## ZrAuIn (P6_3mc, no. 186)
PET-OMAD-S (machine-learned potential) results
lowest q = 0 optical phonon frequency ν_opt (minus sign if imaginary): 68.08 cm^-1

## SrCu2SiAs (I4mm, no. 107), on the lattice of SrPd2SiAs
LDA results
calculated band gap: 0.0 eV